Compound; Space group; System; Functional; Remark; Result
orthorhombic O3PbZr; -; Ta_Zr center; DD-RSH-CAM; this charge state isn't settled; "dNN(Ta–O) at q = +1 1.91 angstrom; magnitude of the Ta displacement from its lattice site for defect charge +1 0.02 angstrom; dNN(Ta–O) at q = 0 1.94 angstrom; magnitude of the Ta displacement from its lattice site for defect charge 0 0.06 angstrom; dNN(Ta–O) at q = -3 1.97 angstrom; magnitude of the Ta displacement from its lattice site for defect charge -3 0.37 angstrom"
cubic AsB; F-43m, #216; Ar_i migration, path: the lowest for long-range travel, charge 0; r²SCAN; not checked against measurements; "migration energy Em at ΔV/V0 = -1.5% (hydrostatic) 1.888 eV; migration energy Em at ΔV/V0 = +1.5% (hydrostatic) 1.759 eV; activation energy for migration in the most favorable orientation, (001) biaxial strain of -2% 1.925 eV; activation energy for migration in the most favorable orientation, (001) biaxial strain of +2% 1.679 eV; minimum hopping barrier among orientations at ε = -1% under uniaxial stress σ ∥ [110] 1.917 eV; minimum hopping barrier among orientations at ε = +1% under uniaxial stress σ ∥ [110] 1.834 eV"
Sr4Zr3O10 (Ruddlesden-Popper); -; film with +2% biaxial strain in the (001) plane, P21/c symmetry, ideal Ruddlesden-Popper frame with a ≤ b, single-domain state at constant strain and 0 K; r2SCAN+rVV10 with PBEsol's Born charges and ε∞; "not checked against measurements; the Ruddlesden-Popper cell can't hold tilts that may lower it"; "through-thickness large-signal dielectric constant κ for a ±1 MV/cm field swing 19.5; out-of-plane polarization change ΔP⊥ under an applied field of 1 MV/cm 1.63 μC/cm²; stored energy density at an out-of-plane field of 1 MV/cm 0.81 J/cm³"
NbH3Cp2 adsorbed on Si-terminated NbSi2(10-12) precovered with 4.9 I per nm²; -; lateral cell area: 2.05 nm²; rev-vdW-DF2; "this method missed its lab check on clean surfaces; the surface itself rearranges; the clean surface was searched harder than the layer"; coverage-induced change in adsorption energy from the clean surface (positive if weaker) 0.40 eV
V2AlC; P63/mmc; interstitial Ge; r²SCAN; not checked against measurements; solution energy of Ge relative to bulk Ge 3.63 eV
In-Ga-Zn oxide (amorphous, 4:1:1 metal atomic ratio); -; "Zn atom (neighbours O at 1.91, 1.91 and 2.06 Å; H at 1.64 Å; nearest metal Ga at 3.01 Å; 1.64 Å from the defect) at an O vacancy with one H 2.6 Å away (charge -1; as H on metal; the missing O was bonded to 3 In and 1 Zn; the metals nearest to the vacant site are Ga at 1.7 Å, In at 1.7 Å, In at 2.5 Å, In at 2.9 Å and Zn at 3.2 Å)"; r2SCAN ΔSCF; "not checked against measurements; a learned potential made the glass; metals trap two of the electrons, and in HSE06 such forms are almost never as stable as charge +1; without the cell's charged background, about 0.2 eV higher per unit of positive charge"; core-electron binding energy shift ΔCEBE of Zn 2p from the Zn mean in the defect-free film -0.33 eV
breaking of the silicon–silicon bond in SiH3-SiH3 (a molecular model of silicon) by the OH⁻ ion in water; -; 1 further explicit water, etchant at 1 mol/L, associative path; r2SCAN-D4/SMD//B3LYP-D4; "this method missed its lab check; with so few waters the separated reactants lie too high, so the etchant seems too reactive"; "free energy of the pre-reaction complex with respect to the isolated reactants at 25 °C 25.0 kJ mol⁻¹; G(TS1) − G(separated reactants) for Si–O formation at 25 °C 34.1 kJ mol⁻¹; ΔG of the first intermediate (adduct) vs. separated reactants at 25 °C 9.0 kJ mol⁻¹; G_rel of the second TS (Si–Si bond rupture, 25 °C, zero at the isolated reactants) 20.5 kJ mol⁻¹; ΔG of the second intermediate vs. separated reactants (bond broken, new group bound to the center, 25 °C) -5.6 kJ mol⁻¹; G(TS3, H transfer) − G(isolated reactants) at 25 °C -11.5 kJ mol⁻¹"
gas-phase ligand exchange Ni(acac)2 + SiH3N(CH3)2 → Ni(N(CH3)2)(acac) + SiH3OC(CH3)(CHC(CH3)(O)); -; acac: acetylacetonate; transition-state theory with Eckart tunneling on PBE0-D3(BJ)//ωB97X-D3(BJ); "not checked against measurements; a ground state's spin is unsure; a far lower saddle may exist"; "log10(k∞/cm³ molecule⁻¹ s⁻¹) at 100 °C -25.7; log10(k∞/cm³ molecule⁻¹ s⁻¹) at 200 °C -23.3; log10(k∞/cm³ molecule⁻¹ s⁻¹) at 300 °C -22.2; log10(k∞/cm³ molecule⁻¹ s⁻¹) at 400 °C -21.4"
GaN(0001), with OH on three in four of the top Ga atoms and H2O on the rest; -; "Zn atom (in C2H5Zn; bonded to C, and to 3 O of the surface) of the adsorbed product of the step O-H* + ZnEt2 → O-ZnEt* + C2H6, coverage 0.95 per nm²"; PBEsol ΔSCF on r2SCAN+rVV10 geometries; "its lab check passed, but had no case like this; the slab has an unscreened polarization field; the surface is metastable, as it has a lower form; the slab's own field lowers the top's lines by roughly 0.2 eV against the substrate's; its calibration, in a metal, may not carry over; the product may have lower forms"; EB(Zn 2p3/2) (adsorbate-free surface E_vac = 0, calibrated to one experimental line) 1025.87 eV
amorphous ternary oxide containing indium and gallium in a mole ratio of 3 to 1; -; "O atom (bonded to 4 In; 2.52 Å from the defect) at an O vacancy with one H 2.3 Å away (charge -1; as H on metal; the missing O was bonded to 4 In; the metals nearest to the vacant site are Ga at 1.6 Å, In at 2.2 Å, In at 2.3 Å, In at 2.6 Å and In at 3.7 Å)"; HSE06 on r2SCAN geometries; "such values missed their lab check; a learned potential made the glass; it may ionize in a larger cell; metals trap two of the electrons, and in HSE06 such forms are almost never as stable as charge +1"; ¹⁷O NMR quadrupolar coupling parameter C_Q 3.09 MHz
amorphous ternary oxide containing gallium and zinc in a mole ratio of 2 to 1; -; "Ga atom (bonded to 5 O; 3.85 Å from the defect) at an O vacancy with one H 3.0 Å away (charge -1; as H on metal; the missing O was bonded to 2 Ga and 2 Zn; the metals nearest to the vacant site are Ga at 1.1 Å, Ga at 1.7 Å, Zn at 2.5 Å, Ga at 3.2 Å and Zn at 3.4 Å)"; LAK on r2SCAN geometries; "such values missed their lab check; a learned potential made the glass; metals trap two of the electrons; includes a lasting rearrangement of the glass; the sign means little, as η is near 1"; ⁷¹Ga quadrupole coupling constant (C_Q) 6.1 MHz
orthorhombic antipolar HfO2 (space group No. 61, Pbca) containing yttrium on 6.25% of its cation sites and charge-balancing oxygen vacancies on 1.56% of its O sites; -; on a (111) polar-phase template at +2% epitaxial strain, in its own energetically favored orientation, one Hf30Y2O63 quasirandom configuration; HSE06 on r2SCAN+rVV10 geometries; not checked against measurements; calculated energy band gap (counting any defect levels) 5.59 eV
monoclinic HfO2(-111), hydroxylated with 2.3 nm⁻² terminal OH, 2.3 nm⁻² bridging OH and 2.3 nm⁻² H2O; -; reaction O-H* + SiH3(NiPr2) → O-SiH3* + HNiPr2 (first ligand exchange), lateral cell area of 1.31 nm²; r2SCAN+rVV10; "this method missed its lab check on barriers; a higher saddle may lie on the way; the by-product is still bonded"; Eb,rev referenced to the adsorbed products 0.78 eV
carbon substituted for silicon near the interface of SiO2 with the (11-20) face of 4H-SiC; -; site with 1 C and 3 O neighbors in amorphous SiO2, 0.6 Å away from interface 2; HSE; "one site in one model; this method missed its lab check"; "(+2/0) charge transition level above the VBM of 4H-SiC 0.40 eV; E_CBM − ε(+2/0) in 4H-SiC 2.73 eV; Et − Ev (+2/0), a-SiO2 2.52 eV; EC − Et (+2/0, a-SiO2) 4.95 eV"
InMe3 adsorbed on bare 4H-SiC(11-20); -; coverage 0.93 per nm², reacted: split into InCH3 (on C and Si), CH3 (on Si) and CH3 (on C), 2 In-C bonds opened; HSE06-D3//r2SCAN+rVV10; "the same calculation in r2SCAN+rVV10 missed its lab check; other products may be lower"; reactive adsorption energy from the gas (negative if exothermic) -5.59 eV
an extra W atom in amorphous W50Si20N30; -; relaxed from the largest voids, mean over sites; PBEsol on r2SCAN geometries; "the same calculation in r2SCAN missed its lab check; a learned potential made the glass; an estimate, as the glass settled further at some sites; other atoms move most in some hops; single hops understate the barrier to diffusion"; solution energy at the easiest hop's saddle against bulk W 2.17 eV
periclase (MgO); -; (Sc_Mg + V_O) complex, charge 0, spin 1/2, about C2v symmetry, nucleus: Mg with 5 O at 2.07 to 2.14 Å, 2.93 Å from the atom with the most spin, mean of 2 alike; r2SCAN on HSE06 geometries; the isotropic part lacks core polarization; "isotropic HFCC of magnesium-25 -24.6 MHz; anisotropic ²⁵Mg hyperfine coupling constant b (A∥ = a + 2b) -1.76 MHz"
H-terminated Ge(111) surface, one H atop each top Ge atom, after F substitution of 4.8 H nm⁻²; -; A = 1.25 nm² per surface cell; rev-vdW-DF2//r2SCAN+rVV10; r2SCAN+rVV10 missed its lab check on level shifts; vacuum level offset between the modified and unmodified surfaces (modified minus unmodified), referenced to the bulk-like region of the slab 1.78 eV
bulk diffusion of Zn in Ru; -; -; r²SCAN; this method missed its lab check; activation energy for migration of the Zn–vacancy pair on Ru sites 2.16 eV
cyclo[C(CH3)(NCH3)N(CH3)SiH](ads) → cyclo[C(CH3)(NCH3)N(CH3)Si](ads) + H(ads) on Ni/Si-terminated NiSi(010), axes ordered b < a < c; -; -; harmonic transition-state theory on optB88-vdW//rev-vdW-DF2; "the same calculation in rev-vdW-DF2 missed its lab check on barriers; only an estimate, as no saddle converged"; "log10 kf(200 °C) in s⁻¹ 10.9; log10 kf(300 °C) in s⁻¹ 11.1; log10 kf(400 °C) in s⁻¹ 11.3"
rutile O2Ti; -; Ni_Ti center, charge +1, spin 1/2, about C1 symmetry, nucleus: Ni with 6 O at 1.85 to 1.89 Å, part of the defect, 1.85 Å from the atom with the most spin; r2SCAN on HSE06 geometries; "this charge is never the stable one; the ground state is unsure"; spin density integrated over the atom's Voronoi cell 0.018 electrons
the reaction Ru(CH3C(CH)C(CH2)CH3)(CO)3* → Ru(CO)3* + CH3C(CH)C(CH2)CH3* on Al/Ru-terminated RuAl(110); -; -; r2SCAN+rVV10//rev-vdW-DF2; "the same calculation in rev-vdW-DF2 missed its lab check; the barrier may be far too high, as the path may not begin at the reactant's lowest pose; the slab's lower magnetic state isn't used"; activation barrier relative to the adsorbed reactant 1.05 eV
amorphous In-Ga oxide (In:Ga = 1:5); -; "Ga atom (bonded to 4 O; 3.75 Å from the defect) at an O vacancy with one H 3.2 Å away (charge -1; as H on metal; the missing O was bonded to 3 Ga; the metals nearest to the vacant site are Ga at 1.6 Å, In at 1.8 Å, Ga at 2.1 Å, Ga at 3.1 Å and Ga at 3.4 Å)"; HSE06 on r2SCAN geometries; "such values missed their lab check; a learned potential made the glass; metals trap two of the electrons, and in HSE06 such forms are almost never as stable as charge +1; the sign means little, as η is near 1"; ⁷¹Ga quadrupole coupling constant (C_Q) 18.3 MHz
bare AlN(10-10); -; ordered monolayer of the phosphonic acid C12H27O3P (R-PO(OH)2 → RPO3H* + H*, R = dodecyl, H* on a surface anion); BEEF-vdW on rev-vdW-DF2 geometries; "not checked against measurements; a small difference, which magnifies errors; at one density or more, protons moved, so the layer isn't quite the equation's product; at one density or more, the molecules pull a cation off the surface, and may etch it"; differential reaction energy per molecule from 3.24 to 4.32 molecules/nm² (negative = favorable) -3.1 eV